First-principles data

crystal; symmetry; system; method; remark; result; lab value
BaMgTe2; Cmcm; -; r2SCAN meta-GGA; -; energy of formation -1.54 eV/atom; -
PSF3; Pmn2_1; at 1.5 GPa; DD-PBE0; -; calculated smallest direct gap 8.649 eV; -
Au4Al3; I4/mmm; -; r2SCAN+D4; doubtful: it includes the strain energy of another functional's geometry; energy of formation -0.36 eV/atom; -
Ag3Cd2BiO6; C2/m; biaxially strained by -2% in the (010) plane; mBEEF; -; volume 15.8 Å³/atom; -
Rb3Ag2I5; Immm; -; GGA-PBEsol; -; energy of formation -1.11 eV/atom; -
ZrAuCu2; Pmm2; lattice fixed to that of ZrAuAg2; MS2; -; "density of states within about 0.2 eV of the Fermi level 0.603 states/eV per atom; mean Fermi velocity 4.701 10⁵ m/s"; -
ZrPt2Ni; P4/mmm; -; r2SCAN meta-GGA; -; "density of states within about 0.2 eV of the Fermi level 0.252 states/eV per atom; mean Fermi velocity 2.809 10⁵ m/s"; -
AgAlS2; P3m1; +1.5% biaxial (11-20) strain at constant perpendicular cell length; GGA-PBEsol; -; "lowest optical phonon at the zone centre (negative if imaginary) 33.27 cm⁻¹; mean electronic relative permittivity 8.013; long-wavelength refractive index (mean over directions) 2.831"; unstrained AgAlS2 (chalcopyrite, I-42d): refractive index 2.3
CoMn8; I4/mmm; -; HSE06 hybrid DFT; "not the ground state; doubtful"; density of states within about 0.2 eV of the Fermi level 0.744 states/eV per atom; -
BaPb2F6; Immm; -; r2SCAN meta-GGA; -; "lowest optical phonon at the zone centre (negative if imaginary) 42.23 cm⁻¹; mean electronic relative permittivity 2.847; long-wavelength refractive index (mean over directions) 1.687"; -
Cr4Te3Se5; R3; -; LDA+SOC; -; "density of states within about 0.4 eV of the Fermi level 0.618 states/eV per atom; largest spin moment on one atom 2.719 μB; largest orbital moment on one atom, in size 0.005 μB"; -
BaHgAsH; P4/nmm; -0.5% biaxial strain in the (001) plane; PET-MAD-S 1.6 (machine-learned potential); -; volume 23.2 Å³/atom; -